Computed values

| crystal | symmetry | case | theory | remark | result |
|---|---|---|---|---|---|
| La<sub>4</sub>N<sub>2</sub>S<sub>2</sub>Se | C2/m | - | HSE06 | - | d<sub>avg</sub> (La site to first-shell neighbours) 2.400 Å |
| ordered Mg<sub>0.5</sub>Zn<sub>0.5</sub>S | I4<sub>1</sub>/amd | - | GAM | doubtful: it includes the strain energy of another functional's geometry | formation energy -0.60 eV atom⁻¹ |
| ordered Rb<sub>0.5</sub>K<sub>0.5</sub>BrF | Cmcm | - | optB86b-vdW | - | calculated minimum vertical band gap 2.209 eV |
| Bi<sub>2</sub>Si<sub>2</sub>O<sub>7</sub> | C2/m | P = 6 GPa | HSE06 | - | calculated minimum vertical band gap 3.776 eV |
| Cd<sub>5</sub>ZnS<sub>4</sub>Se<sub>2</sub> | Cm | - | HSE06 | - | cell volume per atom 25.6 Å^3/atom |
| ordered AuBr<sub>0.5</sub>I<sub>0.5</sub> | P-42<sub>1</sub>m | +1% [110] uniaxial strain, lateral dimensions fixed | r2SCAN+D3(BJ) | - | strain energy 0.240 meV atom⁻¹; uniaxial stress (tension positive) 0.246 GPa |
| LiAgAl2Te3Se | Cm | - | PET-OMat-S (machine-learned potential) | - | K<sub>0</sub> 37 GPa |
| Pd5Si | R32 | - | r2SCAN | - | cell volume per atom 14.4 Å^3/atom |
| Hf<sub>6</sub>Nb<sub>2</sub>CrIn<sub>3</sub> | Cmmm | - | PET-OMat-S (machine-learned potential) | - | formation energy -0.10 eV atom⁻¹ |
| SrMgCdAs2O8 | R3 | - | PBEsol | - | average high-frequency dielectric constant 3.639; orientationally averaged refractive index in the long-wavelength limit 1.908; birefringence (n<sub>e</sub> − n<sub>o</sub>) -0.028 |
| LaAgSi | I4<sub>1</sub>md | -2.4% (001) biaxial strain | r2SCAN | - | a-axis length 4.220 Å; unit cell dimension c 15.57 Å; density 6.586 g/cc; mean nearest-neighbour (NN) spacing 2.741 Å; shortest La nearest-neighbour distance 3.235 Å; longest La–X distance (X = first-shell neighbor) 3.381 Å |
| Ga2Se2S | Cm | - | vdW-DF3-opt1 | - | E<sub>mix</sub> (ref. Ga<sub>2</sub>S<sub>3</sub> and Ga<sub>2</sub>Se<sub>3</sub>, both Cmc21) 11.17 meV atom⁻¹ |